Simulation summary

B3As3N8 (Pm, No. 6) | DFT-LDA | average electron effective mass: 0.40 m_0
WTaC2 (P4/mmm, No. 123) | GGA-PBE | density: 14.90 g cm⁻³ | average nearest-neighbor distance ⟨dNN⟩: 2.209 Å | lattice parameter a: 3.124 Å | unit cell dimension c: 4.440 Å | average distance from the W site to its 6 nearest neighbors: 2.213 Å
Sr2NdV3O8 (C2/m) | PBE+U | lattice parameter a: 5.586 Å | b lattice parameter: 5.636 Å | unit cell dimension c: 11.99 Å | β angle of the conventional unit cell: 90.60 °
W2Mo2Se3Te5 (Pm, No. 6), +3.38% [100]/[010] shear strain | rev-vdW-DF2 | electronic density of states near the Fermi level (within about 0.4 eV): 0.304 states/eV per atom